| formula | space group | system | functional | remark | result |
|---|---|---|---|---|---|
| gas-phase dissociative electron attachment e⁻ + InH2(iPr) → InH(iPr)⁻ + H | - | - | B2GP-PLYP-D3(BJ)//ωB97X-D3(BJ) | not checked against measurements | thermochemical threshold at 0 K 1.55 eV |
| La2O3 | P-3m1 | A-type structure, in tension along [10-10], other stresses relaxed | DFT-r2SCAN | - | volume strain ε_V in tension at ε = 26.2% 8.8 %; volume strain ε_V in tension at ε = 27.5% 7.1 % |
| gas-phase dissociation GeMe2(OMe) → GeMe(OMe) + CH3 | - | - | ωB97M-V//ωB97X-D3(BJ) | not checked against measurements | bond dissociation energy D_0 1.48 eV |
| gas-phase dissociative electron attachment e⁻ + CoMe(CO)4 → CoMe(CO)3⁻ + CO | - | - | B2GP-PLYP-D3(BJ)//ωB97X-D3(BJ) | not checked against measurements; the double hybrid and the other functionals disagree; spin-contaminated | thermochemical threshold at 0 K 1.38 eV |
| the gas-phase ligand exchange Ir(acac)(CO)2 + SiH2Cl2 → IrH(CO)2 + SiHCl2OC(CH3)(CHC(CH3)(O)) | - | acac: acetylacetonate | r2SCAN-D4//ωB97X-D3(BJ) | not checked against measurements | enthalpy change from reactants to products at 298 K 119.1 kJ/mol |
| Mo(110), with half a layer of O in threefold hollows (2×1) | - | Zn atom (bonded to 2 C, and to 3 Mo of the surface) of intact adsorbed ZnEt2, coverage 0.89 per nm² | RPBE ΔSCF on r2SCAN+rVV10 geometries | not checked against measurements; at best metastable, as a reacted form is lower | core-level Zn 2p3/2 binding-energy shift (relative to Zn bonded to 2 C in gaseous ZnEt2, after adding the adsorbate-free surface's work function) -2.15 eV |
| gas-phase reaction HfCl4 + H2O → HfCl3(OH) + HCl | - | - | transition-state theory on ωB97M-V//PBE0-D3(BJ) | not checked against measurements; the barrier from the reactants' complex may be much higher | log10 of the pseudo-first-order rate coefficient (s⁻¹) at 200 °C under 100 Pa of the co-reactant 1.7; log10 of the pseudo-first-order rate coefficient (s⁻¹) at 300 °C under 100 Pa of the co-reactant 2.1; log10 of the pseudo-first-order rate coefficient (s⁻¹) at 400 °C under 100 Pa of the co-reactant 2.3 |
| reaction of water with GeH2(GeH3)-H (a cluster model for germanium) that breaks the Ge-H bond in aqueous solution | - | direct mechanism in pure water, no adduct, 3 extra explicit H2O | LC-ωPBE-D3(BJ)/SMD//B3LYP-D4 | this method missed its lab check | complexation free energy at 25 °C (reactant complex minus separated reactants) 20.5 kJ/mol; free energy change at 25 °C from the separate reactants to the transition state for Ge-O bond making, Ge-H bond breaking and 4 H transfers 189.8 kJ/mol; G(product complex) − G(separated reactants) at 25 °C 22.7 kJ/mol |
| interstitial F in amorphous In-Ga-Zn oxide (In:Ga:Zn = 1:3:2) | - | at a site where it rests at charge -1 as a fluoride ion, with F bonded to Ga at 1.87 Å, Zn at 2.27 Å, Fermi level at the conduction band minimum, against ½F2 | DD-PBE0 | a learned potential made the glass; not checked against measurements; one site in one model | E_form, charge state -1 -3.80 eV |
| amorphous-phase AlOF | - | ligand transfer F* + SiCl2(CH3)2 → Cl* + SiFCl(CH3)2, which hands Cl to a top Al atom (originally bonded to 4 F and 2 O), lateral cell area of 1.39 nm² | transition-state theory on r2SCAN+rVV10 | this method missed its lab check on barriers; a higher saddle may lie on the way; one site of one small amorphous model; the barrier may be largely the molecule's release from another site; the starting site has a lower form | log10 of the kinetic constant in s⁻¹ for the adsorbed molecule passing over the barrier at 150 °C -2.6; log10 of the kinetic constant in s⁻¹ for the adsorbed molecule passing over the barrier at 250 °C 0.3; log10 of the kinetic constant in s⁻¹ for the adsorbed molecule passing over the barrier at 350 °C 2.2 |
| reaction Ni(CH2CHCH2)(Cp)* → Ni(Cp)* + CH2CHCH2* on Si-terminated NiSi2(111) | - | - | r2SCAN+rVV10//rev-vdW-DF2 | this method puts whole depositions too far uphill | reaction energy with each species adsorbed separately -1.28 eV |
| heavily carbon-doped InAs (F-43m, 1.1×10²¹ dopant atoms/cm³ on 6.25% of the arsenic sites) | - | periodically repeated neutral impurity, at the pure host's r2SCAN+rVV10 lattice constants, SOC not included | DFT-r2SCAN | not checked against measurements | ratio of doped to pristine band group velocity at the Fermi level, with supercell folding corrected for 0.95; spectral weight of the unfolded band at the Fermi surface 96 %; proportion of the band's wavefunction weight on C sites at E = E_F 3.3 %; contribution of the replaced host atom to the band at the Fermi surface before doping 4.5 % |
| reaction Ir(MeCp)(cod)* + O* → Ir(cyclo[CCH2CH2CHCHCH2CH2CH])(MeCp)* + OH* on Ir(211) | - | cod: 1,5-cyclooctadiene | optB88-vdW//rev-vdW-DF2 | the same calculation in rev-vdW-DF2 missed its lab check | E_act vs. separately adsorbed reactants 1.76 eV |
| a-In–Ga–Zn–O with cation ratio In:Ga:Zn = 5:1:6 | - | O atom (bonded to 4 In at 2.10 to 2.35 Å), sample 4, generated by quenching, no defect introduced | DFT-r2SCAN | such values missed their lab check; a learned potential made the glass | electric quadrupole coupling constant C_Q of the O-17 nucleus 3.28 MHz; quadrupolar asymmetry 0.65 |
| gaseous VO(OMe)2⁻ | - | triplet, anion of: dimethoxooxovanadium | ωB97X-D3(BJ) | - | minimum V–O distance between central atom and ligand 1.626 Å; longest center-to-ligand V–O distance 1.905 Å; smallest angle subtended at vanadium by two bonded oxygen atoms 114 deg; ∠(O–V–O)_max 124 deg |
| 5-layer MoSe2 slab with the stacking sequence AbA-BcB-CaC-AbA-BcB | - | atomic planes listed from the bottom, A/B/C for anions and a/b/c for cations | DFT (LDA) | not checked against measurements | in-plane lattice constant held at the single-layer value 3.244 Å; Δφ (electrostatic potential in vacuum, above minus below) -276.2 mV; vertical electric polarisation P_2D (upwards taken as positive) -2.446 pC/m |